Simulation summary

tetragonal BaPdP in #109, (100) surface plane, film thickness 4.4 Å / r2SCAN+SOC (remark: doubtful) / electronic density of states near the Fermi level (within about 0.2 eV) 0.476 states/eV per atom
hexagonal plutonium trichloride in #176, (0001) surface plane, film thickness 8.3 Å / PBEsol (remark: doubtful) / electronic density of states near the Fermi level (within about 0.2 eV) 1.910 states/eV per atom / spin polarization around the Fermi energy 100 %
tetragonal NbNi$_8$ in #139, (100) surface plane, film thickness 3.7 Å / HSE06 / electronic density of states near the Fermi level (within about 0.2 eV) 0.254 states/eV per atom / spin polarization around the Fermi energy -10.78 % / highest spin moment of any atom 0.888 μ_B
monoclinic Ca$_2$GaAl$_2$ in #12, (010) surface plane, film thickness 4.5 Å / r2SCAN+SOC / electronic density of states near the Fermi level (within about 0.2 eV) 0.513 states/eV per atom
hexagonal Zr$_3$Co$_2$Cu$_3$ in #189 / PBEsol / electronic density of states near the Fermi level (within about 0.2 eV) 0.965 states/eV per atom / shear modulus (VRH average) 48.52 GPa / E$_{Hill}$ 130.9 GPa / C$_{11}$ 199.9 GPa / C$_{12}$ 99.79 GPa / C$_{13}$ 128.5 GPa
SrCaInN in Cmcm, (001) surface, 7.4 Å film / BEEF-vdW / electronic density of states near the Fermi level (within about 0.2 eV) 0.483 states/eV per atom
tetragonal Ca$_4$ZnAl in #123, (110) surface plane, film thickness 13.0 Å / PBEsol (remark: doubtful) / electronic density of states near the Fermi level (within about 0.2 eV) 0.818 states/eV per atom
hexagonal MoPt$_3$Ni$_3$ in #176, (0001) surface plane, film thickness 10.7 Å / r2SCAN / electronic density of states near the Fermi level (within about 0.2 eV) 0.894 states/eV per atom
Pd$_2$AuCuSn$_4$, (10$\bar{1}$0) slab, approx. thickness 11 Å, In instead of the outermost Sn / optPBE-vdW (remark: doubtful) / electronic density of states near the Fermi level (within about 0.2 eV) 0.388 states/eV per atom
tetragonal YIr$_2$GaSi in #129, (100) surface plane, film thickness 4.1 Å / HSE06 (remark: doubtful) / electronic density of states near the Fermi level (within about 0.2 eV) 0.256 states/eV per atom
tetragonal Hf$_5$C$_4$N in #87, (110) surface plane, film thickness 10.3 Å / PBEsol / electronic density of states near the Fermi level (within about 0.2 eV) 0.161 states/eV per atom
rhombohedral RaWF$_6$ in #166 / PBEsol (remark: doubtful: it relaxed to a cell whose proportions differ from the given one's by over 8%) / electronic density of states near the Fermi level (within about 0.2 eV) 2.038 states/eV per atom / shear modulus (VRH average) 16.19 GPa / E$_{Hill}$ 43.97 GPa / C$_{11}$ 79.15 GPa / C$_{12}$ 39.15 GPa / C$_{13}$ 34.93 GPa